Computed values

* AuInOSe (space group No. 99): DFT (PBEsol) formation enthalpy -0.2 eV per atom
* MoSSe (space group No. 6): rev-vdW-DF2 formation enthalpy -0.7 eV per atom
* AgCu₂AsSe₄ (space group No. 111): PET-OMAD-S (machine-learned potential) formation enthalpy 0.0 eV per atom
* Sn₆S₂SeTe₃ (space group No. 47): r2SCAN meta-GGA formation enthalpy -0.3 eV per atom